Computed values

| Formula | Case | Functional | Remark | Result |
|---|---|---|---|---|
| hydroxylated α-cristobalite SiO2(101) (single silanols, 4.9 OH/nm²) | band of the O-H stretch of OH bonded to Si (the lower in wavenumber of 2 such; one mode per cell) at the reacting site before the step O-SiH2I* + H2O → O-SiH2(OH)* + HI (earlier: SiH2I2 binds at O-H and loses I as HI), in-plane cell area of 1.6 nm² | PBEsol | not checked against measurements; rough, from few k-points | in-plane IR intensity per cell (x + y) 670 km/mol |
| Cl at an interstitial site in amorphous In-Zn oxide (In:Zn = 1:2 at. ratio) | at a site where it rests at charge -1 as a chloride ion, with Cl bonded to Zn at 2.26 Å, Zn at 2.63 Å, Zn at 2.83 Å, In at 2.87 Å, Fermi level at the conduction band minimum, against ½Cl2 | HSE06 (relaxed in HSE06) | a learned potential made the glass; not checked against measurements; one site in one model | ΔEf (charge -1) -0.41 eV |
| CH2CH(a) → CH2(a) + CH(a), TiN(100), N/Ti termination | - | r2SCAN+rVV10//rev-vdW-DF2 | not checked against measurements | energy change of the surface reaction, each species adsorbed on its own 1.71 eV |
| Mo(CO)6 on AlN(0001) where each top Al atom carries either NH2 (three in four) or NH3 (one in four) | adsorbed without dissociation, 1.00/nm² | r2SCAN+rVV10 | the slab has an unscreened polarization field | Bader net charge on the adsorbed molecule or its fragments -0.03 e; vacuum level shift upon adsorption 0.22 eV |